gaseous SiPh, name: phenylsilicon by binary-encounter-Bethe (BEB) theory on G0W0 levels//ωB97X-D3(BJ) (remark: not checked against measurements) → total cross section for ionization by electron impact at 8 eV 0.244 Å², total cross section for ionization by electron impact at 10 eV 0.949 Å², total cross section for ionization by electron impact at 12 eV 2.33 Å², total cross section for ionization by electron impact at 15 eV 4.59 Å², total cross section for ionization by electron impact at 20 eV 8.53 Å², total cross section for ionization by electron impact at 30 eV 13.9 Å²
Co monomer on Ru(0001) with a quarter of the first-layer atoms replaced by Ag by DFT-PBEsol (remark: the added element's arrangement is assumed) → nearest-neighbour distance to Ru at the preferred adsorption site 2.31 Å, adatom z coordinate at its ground-state site, with the clean surface's topmost atom at z = 0 1.21 Å, Bader charge at the most stable site 0.09 e, adatom local spin magnetic moment, magnitude, by Hirshfeld analysis at the energetically most favorable site 1.47 Bohr magnetons
tantalum mononitride in Fm-3m, No. 225, chlorine atoms randomly occupying nitrogen lattice sites, 24% of N sites, equivalent to 12.0 per 100 total lattice sites, no thermal vibrations, isotropic average by r2SCAN + Kubo-Greenwood on PBEsol geometries (remark: the perfect host distorts too; part may come from the host's own distortion; the lattice partly rebuilt itself on relaxing; a cell changed shape, which a film might not allow; not fully relaxed) → residual resistivity ρ0 278 uOhm cm, concentration-normalised residual resistivity of the defects 23 μΩ cm per % of sites
w-aluminium nitride, Al-site Os, charge +2, spin 1/2, about Cs symmetry, nucleus: N with 1 Os at 1.94 Å and 3 Al at 1.94 to 1.95 Å, 1.94 Å from the atom with the most spin by DD-PBE0 on HSE06 geometries → isotropic part of the nitrogen-14 hyperfine tensor -0.70 MHz, nitrogen-14 anisotropic hyperfine parameter (A∥ − a)/2 1.61 MHz, Voronoi spin population of the atom 0.018 electrons
amorphous InGaZnO4 of low density (5.53 g/cm³), H on metal at interstitial H (charge -1) by HSE06 on r2SCAN geometries (remark: such values missed their lab check, which had only other elements; a learned potential made the glass; some sites include a lasting rearrangement of the glass; most sites probably have a lower form) → site-averaged ²H NMR quadrupolar coupling magnitude C_Q (32 sites) 0.059 MHz, ²H C_Q magnitude (min. of 32 sites) 0.029 MHz, ²H nuclear quadrupole coupling constant C_Q (absolute value, maximum over 32 sites) 0.087 MHz, SD (1σ) of abs(C_Q) for ²H over 32 sites 0.017 MHz, mean absolute value of C_Q(H-2) over the 4 sites bonded to 1 Ga 0.082 MHz
5-atom Sb nanocluster on the hydroxylated α-Al2O3(0001) surface carrying 15.3 bridging OH per nm², most stable structure located, not reacted with the substrate by r2SCAN+rVV10 (remark: this method missed its lab check) → energy gain per atom on clustering of isolated adatoms (positive if clustering is favorable) 1.82 eV, ΔE for detaching one adatom to infinite separation on the surface 1.19 eV, E_bind per atom, free-atom reference (positive = stable) 2.27 eV, ΔE of fission into supported clusters of size 3 and 2 1.77 eV
gas-phase protolysis TiCpCl3 + N2H4 → Ti(NH2NH)CpCl2 + HCl by transition-state theory with Eckart tunneling on ωB97M-V//ωB97X-D3(BJ) (remark: this method missed its lab check on rates; one step's saddle wasn't found in DFT) → base-10 logarithm of the high-pressure-limit probability of reaction per collision at 100 °C -7.9, base-10 logarithm of the high-pressure-limit probability of reaction per collision at 200 °C -7.7, base-10 logarithm of the high-pressure-limit probability of reaction per collision at 300 °C -7.6, base-10 logarithm of the high-pressure-limit probability of reaction per collision at 400 °C -7.5
the reaction Rh(CH2CHCH2)(CO)2* → Rh(CO)2* + CH2CHCH2* on Al/Rh-terminated RhAl(110) precovered with 15.8 Rh per nm², 1.01 nm² cell by optB88-vdW//rev-vdW-DF2 (remark: the same calculation in rev-vdW-DF2 missed its lab check on clean surfaces' barriers; the saddle is mainly another motion than the bond's breaking; it binds differently on the clean surface) → TS energy shift, covered minus clean surface, gas-referenced 0.05 eV
the reaction Ir(EtCp)(chd)* → Ir(chd)* + (EtCp)* on Ir(111) precovered with 5.6 CO per nm², 1.61 nm² cell, chd: 1,3-cyclohexadiene by harmonic transition-state theory on optB88-vdW//rev-vdW-DF2 (remark: the same calculation in rev-vdW-DF2 missed its lab check on clean surfaces' barriers; DFT didn't follow the whole path; the saddle is mainly another motion than the bond's breaking; may be too fast, as any rise to the separated fragments isn't counted) → log10(k1/s⁻¹), forward step, T = 200 °C 3.4, log10(k1/s⁻¹), forward step, T = 300 °C 4.7, log10(k1/s⁻¹), forward step, T = 400 °C 5.6
zinc-blende aluminium arsenide in F-43m, No. 216, As-site C next to H in an interstitial position, q = 0, C3v by PBEsol at r2SCAN's lattice → C–H bond length at the defect (64-site supercell, single k-point) 1.131 Å
monoclinic ZrO2 in P21/c, Ag on Zr's site, charge +2, spin 1/2, about C1 symmetry, nucleus: O with 4 Zr at 2.16 to 2.28 Å, 2.54 Å from the atom with the most spin by DD-PBE0 on HSE06 geometries (remark: a lower, rearranged state exists) → ¹⁷O A_iso -6.22 MHz, electron–nuclear dipolar coupling constant T for ¹⁷O (A∥ = A_iso + 2T) -5.31 MHz, ¹⁷O NQCC -0.61 MHz, Voronoi spin population of the atom 0.028 electrons
the gas-phase ligand exchange SnCl2 + SiH(CH3)3 → SnHCl + SiCl(CH3)3 by transition-state theory with Eckart tunneling on CCSD(T)//ωB97X-D3(BJ) (remark: not checked against measurements; its basis overbinds saddles with such heavy atoms, so the barrier is probably too low) → log10 k at 100 °C (high-pressure limit, k in cm³ molecule⁻¹ s⁻¹) -24.2, log10 k at 200 °C (high-pressure limit, k in cm³ molecule⁻¹ s⁻¹) -22.2, log10 k at 300 °C (high-pressure limit, k in cm³ molecule⁻¹ s⁻¹) -20.9, log10 k at 400 °C (high-pressure limit, k in cm³ molecule⁻¹ s⁻¹) -20.0
Ge(100)-(2×1), with one SH and one H on each dimer, and every SH on the same side of the row, band of the Ge-H stretch of GeH bonded to three Ge (4 modes per cell) at the reacting site after the step S-H* + HfCl4 → S-HfCl3* + HCl, 1.3 nm² cell by r2SCAN+rVV10 (remark: the product may have lower forms) → mean bond length ⟨r⟩ of the stretching bonds 1.533 Å, bond-projected interatomic force constant in Cartesian coordinates 15.8 eV/Å²
Ru at the coincidence interface of Ir(111) with two sheets of graphene, substituting on the most open Ir site, one solute atom per 0.83 nm², matched at 13:16 surface cells, rotated by 13.9°, graphene strained by -0.5% and -0.5% by r2SCAN+rVV10 (remark: not checked against measurements; an idealized interface, with no sites tried inside the graphene) → E_seg relative to a substitutional site in bulk Ir (negative if bound) 0.28 eV
AbA BcB-stacked Janus bilayer MoSSe (S-Mo-Se/Se-Mo-S), biaxial strain of -2%, stacking sequence read from the bottom up, capital letters denote anions by HSE06 on r2SCAN+rVV10 geometries (remark: not checked against measurements) → theoretical band gap Eg 1.96 eV
bare (111) slab of bixbyite-phase In2O3, surface In atom (bonded to 5 O, and to F of the adsorbate; 1.2 Å below the adsorbate-free surface's top heavy atom; one of 2 alike) beside reacted WF6 (split into F5W (on In and O) and F (on In)), θ = 0.56 nm⁻² by r2SCAN ΔSCF on r2SCAN+rVV10 geometries (remark: its lab check passed, but had no case like this; its calibration, in a metal, may not carry over; other products may be lower) → In 3d5/2 binding energy (referenced to the vacuum level of the adsorbate-free surface, calibrated to one measured line) 449.59 eV
bare monoclinic-phase HfO2 (-111) substrate, F atom (bonded to 2 Hf of the surface) of the adsorbed product of the step WF6 → WF5* + F*, θ = 0.76 nm⁻² by r2SCAN on r2SCAN+rVV10 geometries (remark: the product may have lower forms) → ground-state Bader charge of F -0.77 e, F Bader charge (core-hole state, incl. hole charge) -0.02 e, extra electrons in the adsorbate's Bader volumes with the core hole relative to the ground state (overestimate of charge transfer) 0.20
antipolar orthorhombic (Pbca) Hf0.5Zr0.5O2 with Y on 6.25% of the cation sites and P on 6.25% of the cation sites, stress-free, one quasi-random Hf14Zr14Y2P2O64 cell by r2SCAN+rVV10 → effective coordination number (ECN) of Y 6.2, average bond length of Y 2.255 Å, effective coordination number (ECN) of Hf 6.6, average bond length of Hf 2.125 Å, effective coordination number (ECN) of Zr 6.4, average bond length of Zr 2.138 Å
bare GaAs(110) surface, reaction N2H4 → NHNH2* + H* (dissociative adsorption), A = 1.35 nm² per surface cell by ωB97M-V//r2SCAN+rVV10 (remark: not checked against measurements) → reactant adsorption energy (negative if bound) -1.41 eV, reaction energy with the separated reactants as the zero of energy, to the product -0.51 eV
a single W adatom on Ta(110) with W in a quarter of its top layer by transition-state theory on PBEsol with r2SCAN+rVV10's prefactor (remark: not checked against measurements; the added element's arrangement is assumed) → Γ_hop per path in the easiest direction at 25 °C 2.2e-12 s⁻¹, Γ_hop per path in the easiest direction at 100 °C 1.5e-07 s⁻¹, Γ_hop per path in the easiest direction at 250 °C 0.048 s⁻¹, Γ_hop per path in the easiest direction at 400 °C 54 s⁻¹
α-gallium(III) nitride, N-site F next to N-site S, spin state with total moment 1 μB for defect charge +2 and 0 μB for defect charge +1 by HISS (remark: one charge is never the lowest (negative U); the pair isn't bound at some charges; this method missed its lab check) → transition level ε(2+/+) measured from the VBM 1.97 eV, transition level ε(2+/+) measured down from the CBM 2.09 eV
(0001) surface of α-quartz SiO2 with 9.7 geminal silanols per nm², after 9.7 OH/nm² have been substituted by F, one impact of a neutral 50 eV Ar atom, incident along the surface normal, on a trajectory passing 1.19 Å from the F atom 1.3 Å above the top and 1.39 Å from the Si atom at the top, substrate at 0 K by r2SCAN molecular dynamics (remark: one trajectory, not a mean) → kinetic energy of the remaining atoms at the end of the simulation (459 fs) 9.03 eV, potential-energy increase ΔEp in the final frame, at 459 fs 13.89 eV, dissipated energy E_diss from damping that mimics the surrounding solid (end of run, 459 fs) 25.65 eV
C diffusion along the coincidence interface of Cu(111) with N-terminated wurtzite AlN(000-1), 13:9 lattice match, 13.9° rotation, strains of -2.2% and -2.2% in AlN by DFT-PBEsol (remark: the same calculation in r2SCAN missed its lab check; an idealized interface; the cell's two interfaces act on each other across the thin layer) → segregation energy, E_seg, with respect to the most stable bulk site in Cu (negative for attraction) -0.57 eV
gold in Fm-3m, No. 225, vacancy-mediated migration of Ti, on the Au sublattice, in a pair with one Au vacancy by RPBE on r2SCAN geometries (remark: not checked against measurements; sensitive to the numerical settings; a moment differs between the k-meshes) → 3D migration barrier 1.09 eV
Al(CH3)2Cl on Al-terminated Al3Ta(110) with a preadsorbed CH3O density of 8.6 × 10¹⁴ cm⁻², in-plane cell area 1.4 nm² by rev-vdW-DF2 (remark: this method missed its lab check on clean surfaces; an adsorbed state may be short-lived; the layer has a lower arrangement that the search missed; it binds differently on the clean surface) → weakening of adsorption relative to the clean surface (positive if weaker) 1.04 eV
hydroxylated anatase TiO2(001) at a terminal OH coverage of 4.7 nm⁻², surface Ti atom (bonded to 4 O, and to O of the adsorbate; 1.4 Å below the adsorbate-free surface's top heavy atom) beside adsorbed atomic O, θ = 0.78 nm⁻² by r2SCAN ΔSCF on r2SCAN+rVV10 geometries (remark: the real surface's full reconstruction is left out; a bond of the surface opens; less sure for a transition metal in a compound) → XPS chemical shift of Ti 2p3/2 from the substrate component -0.39 eV, Ti 2p3/2 BE shift from the substrate line (initial-state part only) -0.80 eV, Ti 2p3/2 XPS shift due to final-state effects, measured from the substrate's own peak 0.41 eV
amorphous In-Zn-O with In:Zn = 5:1, In atom (bonded to 5 O; 3.64 Å from the defect) at an O vacancy holding one H (charge +1; as H on metal; the missing O was bonded to 3 In; nearest metals In at 1.9 Å, In at 2.0 Å, In at 2.1 Å, In at 3.6 Å and In at 3.7 Å) by DFT-r2SCAN (remark: such values missed their lab check, which had only other elements; a learned potential made the glass; the sign means little, as η is near 1) → quadrupole coupling constant C_Q of ¹¹⁵In 84 MHz, quadrupole asymmetry parameter η 0.90
Au monomer on Cu(110) by r2SCAN+rVV10 (remark: this method missed its lab check on metal adatoms) → adsorption energy relative to the free atom (negative = bound) -4.029 eV
gaseous V(O)Me3, name: trimethyloxovanadium by binary-encounter-Bethe (BEB) theory on G0W0 levels//ωB97X-D3(BJ) (remark: not checked against measurements) → total cross section for ionization by electron impact at 100 eV 15.0 Å², total cross section for ionization by electron impact at 200 eV 12.1 Å², total cross section for ionization by electron impact at 500 eV 7.27 Å², total cross section for ionization by electron impact at 1000 eV 4.44 Å²
reaction cyclo[CCCHCHCHCH]* → cyclo[CCCCHCHCH]* + H* on Si-terminated tetragonal WSi2(112) precovered with 14.5 Si per nm², in-plane cell area 1.24 nm² by r2SCAN+rVV10//rev-vdW-DF2 (remark: the same calculation in rev-vdW-DF2 missed its lab check on clean surfaces' barriers; the surface itself rearranges; an adsorbed state may be short-lived; the barrier may be far too high, as the path may not begin at the reactant's lowest pose; the search may have missed a lower arrangement of the layer) → Ea from the adsorbed reactant 2.39 eV
ordered Hf0.5Zr0.5O2 in Pc, No. 7, Hf-site Ti next to H in an interstitial position, polar orthorhombic phase, Hf and Zr in alternate (001) planes, charge 0, C1 symmetry, local vibrational mode: the 2nd highest of 3, a bend or wag of H across its bond to O by RPBE at r2SCAN's lattice → harmonic vibrational wavenumber 860 cm^-1
wolfram in Im-3m, No. 229, atomic Cl adsorbate on the (110)-oriented surface, surface: vicinal (5 4 -1), unreconstructed, step direction: [1-11], terrace width: 11.6 Å, coverage: 1 Cl per 8.2 Å of step, site: terrace center, W neighbors: 2 (terrace) by DFT-PBEsol (remark: not checked against measurements; on a coarse k-mesh; may be a saddle) → relative energy (lowest-energy mid-terrace site set to zero) 0.20 eV